First-principles data

formula & theory & remark & thermochemical threshold energy at 0 K [eV] \\
\hline
dissociative electron capture by gaseous Te(CF$_{3}$)$_{2}$ to form the Te(CF$_{3}$)⁻ anion and neutral CF$_{3}$ & PBE0-D3(BJ)//ωB97X-D3(BJ) & not checked against measurements & -0.47 \\